When a (10-10)-oriented D88 Zr5Si3 surface is calculated with r²SCAN, the γ_surf is 2.16 J/m².

We ran r²SCAN on InZn2CuS4 (#82) and found that its computed smallest direct band-gap energy Eg,dir is 1.16 eV.

We ran an optimally tuned hybrid (PBE-based) on ordered Mg0.5Hg0.5Te (#122) and found that its short-range HFX fraction αSR (tuned) is 31.2 % and its position variance ⟨r²⟩ − ⟨r⟩² of the tuning Wannier function is 9.57 Å².

We ran r²SCAN on Be2MgS3 (#9) and found that its largest eigenvalue of κ_lat (r2SCAN, phonon BTE, T = 300 K) is 22.69 W/(m·K).

We ran PBEsol, with the gap widened to HSE06's on Al4C2SeS (I-4) and found that its ion-clamped dielectric constant (Eg increased to the HSE06 value) is 6.2 and its static permittivity εs (HSE06-corrected band gap) is 10.4.

When TbB2 (P6/mmm) is calculated with r²SCAN, the phonon contribution to the resistivity at T = 300 K along the best-conducting axis is 15.78 μΩ cm.

We ran r²SCAN, from the optical spectrum on GaPt2Mg4Ge (#115) and found that its plasma frequency of the Drude term is 4.05 eV.

We ran r²SCAN on the (211) surface of MnFe4Si3 (Im-3m) and found that its γ_surf is 2.33 J/m².

When Nb2B3 (#63) is calculated with r²SCAN, the modulus of rigidity (G) is 222 GPa and the Young's modulus of elasticity is 529 GPa.

When CdSb-type ZnAs is calculated with ensemble Monte Carlo (on r²SCAN's valleys corrected by HSE06) (remark: with couplings borrowed from higher states), the electron drift velocity vd at E = 100 kV/cm is 0.54 10⁷ cm/s.

We ran the Boltzmann equation for a metal (on r²SCAN's electron-phonon coupling, with PBEsol's spin-orbit correction) on Sc4SbTe4 (#12) and found that its r2SCAN electron mean free path at 300 K, including any spin-orbit correction is 9.7 nm, its ρph(300 K) is 35.55 μΩ cm, its ρ(300 K) for 8 nm × 8 nm wire (r2SCAN, SOC-corrected where applicable) is 62.8 μΩ cm, its electron transport relaxation time τtr at 300 K (Drude model, r2SCAN, incl. any SOC correction) is 19.2 fs, its resistivity anisotropy ρ_max/ρ_min (r2SCAN, with any spin-orbit correction) is 1.56 and its lowest principal value of ρe-ph at 300 K from r2SCAN with any correction for spin-orbit interaction is 30.27 μΩ cm.

When Pt3Co3Ti2 (#47) is calculated with r²SCAN, the volume per atom is 13.4 Å3/atom.